First-principles data

B2 RbCl (+1% biaxial strain parallel to (110)) was studied in DFT (PBEsol), where its ε(0) equals 8.1. In the lab, unstrained RbCl (NaCl structure, Fm-3m) shows a static permittivity of 4.9 (300 K). ZnTe (space group F-43m) (+0.5% biaxial strain in the (001) plane) was studied in DFT (PBE) (remark: doubtful), where its ε(0) equals 12.2. When unstrained ZnTe (zincblende, F-43m) is measured, the static permittivity is 10.4. Within DFT (PBEsol), monoclinic ordered Ge0.5Si0.5O2 (space group P2) (uniaxial strain ∥ [001]: -0.5%) is found to have an ε(0) of 5.6. Within DFT (PBE), sphalerite (ZnS) (uniaxial strain ∥ [110]: -2.4%) is found to have an ε(0) of 9.3. When unstrained ZnS (sphalerite, F-43m) is measured, the static permittivity is 8.3 (mineral).